Calculated properties

When an isolated system of one neutral arsenic atom and one neutral molybdenum atom (state: lowest found, energy reference: free atoms) is calculated with scalar-relativistic CCSD(T) (remark: not checked against measurements; less sure, as one determinant describes the pair poorly), the two-body interaction energy at 1.2 Å separation is 68.09 eV.

When a C atom (bonded to H, 2 C and Pt, and to Al of the surface) of intact adsorbed Pt(MeCp)Me3 on clean α-Al2O3(0001) (coverage 0.73 × 10¹⁴ cm⁻²) is calculated with r2SCAN on r2SCAN+rVV10 geometries, the C Bader charge (ground state) is -0.43 e, the Bader charge on core-ionised C, counting the hole's positive charge is -1.36 e and the adsorbate's uptake of Bader electrons in response to core ionisation (overstates the charge transfer) is 0.09.

We ran ωB97M-V/SMD//B3LYP-D4 on aqueous-phase Si–C scission by F⁻ in the Si(OH)3-CH2SiH3 cluster model of SiC or SiCO (no further explicit waters, etchant at 1 mol/L, associative path) (remark: this method missed its lab check; with so few waters the separated reactants lie too high, so the etchant seems too reactive) and found that its electronic energy of the pre-reaction complex with respect to the separated reactants is -55.1 kJ mol⁻¹, its ΔE_elec of TS1 (Si-F formation) vs. separated reactants is -45.2 kJ mol⁻¹, its electronic energy ΔE of the addition intermediate referenced to the free reactants is -69.7 kJ mol⁻¹, its relative electronic energy of transition state 2 (Si-C scission and H transfer, separated reactants as zero) is 27.5 kJ mol⁻¹ and its product complex (PC) electronic energy relative to infinitely separated reactants is -131.5 kJ mol⁻¹.

When polar orthorhombic (Pca21) Hf0.5Zr0.5O2 with Ga on 6.25% of the cation sites and compensating vacancies on 1.56% of the O sites ((001) film at +1% biaxial strain, one quasi-random Hf15Zr15Ga2O63 cell, uniform polarization reversal with the polar and spacer layers swapping roles) is calculated with r2SCAN+rVV10, the V_TS per cation is 34.03 Å3 and the calculated E_gap (at the transition state) is 3.97 eV.

We ran r2SCAN+rVV10//rev-vdW-DF2 on the CHCHCC* fragmentation step giving C2H2* + C2* on an Mo(110) slab (remark: not checked against measurements) and found that its reaction energy at infinite separation of the adsorbed species is -1.25 eV.

When the reaction [C2H2O2]H* + RuO4 → [C2H2O2]ORuO2(OH)* at a full inhibitor layer of acetic acid (bound by AcOH + NH2* → C2H3O2* + NH3; 4.3 per nm²) on a-Si3N4 with 4.3 NH2/nm² and 4.3 NH/nm² (A = 1.16 nm², P = 10 Pa) is calculated with transition-state theory on r2SCAN+rVV10 (remark: not checked against measurements; from a constrained structure, not a true saddle; its edge-sharing tetrahedra may be unusually reactive; one patch of a glass that a learned potential made; the slab has a lower form; with estimated vibrations), the log10(net TOF / s⁻¹) at 150 °C, without competing reactions is -5.1, the log10(net TOF / s⁻¹) at 250 °C, without competing reactions is -4.1 and the log10(net TOF / s⁻¹) at 350 °C, without competing reactions is -3.9.

When an unsupported MgO(210) film (NaCl structure, Fm-3m, 16 cation layers) (before adsorption) is calculated with r2SCAN+rVV10 (remark: not checked against measurements), the average net cation charge from Bader analysis in cation layer 7 from the surface, mean of both surfaces is 1.67 e and the average net cation charge from Bader analysis in cation layer 8 from the surface, mean of both surfaces is 1.67 e.

We ran r2SCAN meta-GGA on a Zn atom (bonded to 4 O; 2.70 Å from the defect) (the lower in shift of 2 such) at interstitial H (charge +1; as a hydroxyl; nearest metals Zn at 2.7 Å, Zn at 2.7 Å, Zn at 2.7 Å, Zn at 3.5 Å and In at 3.8 Å) in a-InGaZnO4 at a low density of 5.24 g/cm³ (remark: not checked against measurements; a learned potential made the glass; without the cell's charged background, about 0.2 eV higher per unit of positive charge; with the core hole its sign may differ) and found that its initial-state ΔBE(Zn 1s) vs. the Zn mean in the defect-free film is 0.33 eV and its ΔE_B(Zn 1s, initial state) with respect to the same site in the defect-free cell is 0.33 eV.

When an SnS-type monolayer of SnSe (at +2% strain along the zigzag axis with the other axis held, relaxed from a polar start) is calculated with DFT (PBEsol) (remark: not checked against measurements; the polar form is unstable; another form is lower than the polar one), the VB edge position relative to E_vac on the upper side is -4.239 eV and the conduction band edge with respect to the vacuum level above the slab is -3.655 eV.

We ran r2SCAN meta-GGA on H interstitial near the amorphous HfO2/amorphous InGaZn4O7 interface (1.8 Å deep in the amorphous HfO2 measured from interface #1, number of bonds: 1 to O for charge +1 e, 1 to Ga and 1 to Zn for charge -1 e) (remark: one site in one model; one charge is only metastable; its depth differs with its charge; the same calculation in HSE06 missed its lab check) and found that its E_t − E_v (+1/-1), a-InGaZn4O7 is 2.31 eV.

When the gas-phase dissociative electron attachment e⁻ + SiMe3(dmp) → SiMe3 + dmp⁻ (dmp: 3-dimethylaminopropyl) is calculated with ωB97M-V//ωB97X-D3(BJ) (remark: not checked against measurements), the thermodynamic threshold energy at 0 K is 3.86 eV.

When vacancy-compensated Co-doped Pca2₁ ZrO2, Co on 6.25% of cation sites and vacancies on 3.12% of O sites (no applied stress, one quasirandom Zr30Co2O62 supercell, single-domain homogeneous reversal, Pbcm-mediated, O crossing from one side of the cation planes to the other) is calculated with r2SCAN+rVV10, the mean distance moved by the anions relative to the cations is 0.717 Å and the average effective charge carried by an anion during switching is -1.97 e.

We ran r2SCAN on HSE06 geometries on interstitial N in monoclinic ZrO2 in P21/c (charge -2, spin 1/2, about C1 symmetry, nucleus: O with 4 Zr at 2.09 to 2.87 Å, 2.42 Å from the atom with the most spin) (remark: this charge is never the stable one; in a test radical the isotropic part was over 25% off the all-electron value) and found that its ¹⁷O isotropic hyperfine coupling constant is -2.05 MHz and its b(¹⁷O) in A∥ = a + 2b is -2.97 MHz.

When gaseous GeMeEt (name: ethyl(methyl)germanium) is calculated with CCSD(T)//ωB97X-D3(BJ) (remark: not checked against measurements), the vertical IP is 8.25 eV, the first adiabatic ionization energy is 7.81 eV, the vertical electron affinity (VEA) is 0.48 eV, the adiabatic electron affinity E_ea is 0.59 eV and the VDE (anion) is 0.63 eV.

We ran HSE06 on r2SCAN geometries on an In atom (bonded to 5 O; 3.72 Å from the defect) at interstitial H (charge +1; as a hydroxyl; nearest metals Ga at 2.5 Å, Ga at 2.6 Å, In at 2.7 Å, In at 2.8 Å and In at 2.9 Å) in amorphous indium-gallium oxide (2:1 In:Ga) (remark: such values missed their lab check, which had only other elements; a learned potential made the glass; the sign means little, as η is near 1) and found that its ¹¹⁵In NMR quadrupolar coupling parameter C_Q is -209 MHz.

When one CO molecule in amorphous C96H54 (a-C:H, [H] = 36 at.%) (lowest-energy site in one cell, centered 2.9 Å from the nearest atom of the pristine glass, shortest contact C–H 2.68 Å) is calculated with rev-vdW-DF2 on r2SCAN+rVV10 geometries (remark: not checked against measurements; the glass is a bond-switching model; for the intact gas, which may also react with the glass), the binding energy of the dissolved species in the host (free gas as zero, negative if bound) is -0.38 eV.